Simulation summary

According to PBEsol, O$_{10}$SnTi$_2$Zn$_2$Zr (Cm, #8) (remark: doubtful) has a harmonic average of the effective mass of holes over crystal directions of 3.423 m_e. According to r2SCAN, the (100) surface plane of beryllium mercury sulfide BeHg$_3$S$_4$ (I-42m, #121) (8.4-Å-thick slab) has a valence band maximum below the vacuum level of 6.45 eV. At the r²SCAN+SOC level, the (110) surface plane of cesium tantalum bromide Cs$_2$TaBr$_6$ (Fm-3m, #225) (15.1-Å-thick slab) (remark: doubtful: it includes the strain energy of another functional's geometry) shows a surface energy per unit area of 0.11 J m-2. At the r2SCAN level, Te substituting for S (site 3 of 5) in Hf2Sn2S5Se3 (Pm) (20% Te) shows a calculated E$_{LUMO}$ − E$_{HOMO}$ of 0.000 eV. According to HSE06, ZrCoNiZn intermetallic (F-43m, #216) has an electronic density of states near the Fermi level (within about 0.2 eV) of 0.648 states/eV per atom and a mean Fermi velocity ⟨v$_F$⟩ of 3.997 10⁵ m/s. At the r2SCAN level, Ba$_3$PdSn$_3$ intermetallic (P-1, #2) (remark: doubtful: this method may have relaxed the cell to another structure than the given one) shows an electronic density of states near the Fermi level (within about 0.4 eV) of 0.366 states/eV per atom. At the DD-r²SCANH level, a neutral Zn interstitial in Zn3S2Se (P63mc) (48-atom cell) (remark: doubtful) shows a calculated max. energy gap near E$_F$ of 1.222 eV. According to MACE-MPA-0 (machine-learned potential), Mg substituting for V in B2 VRu (Pm-3m) (1 in 16) has a substitutional energy of -1.07 eV.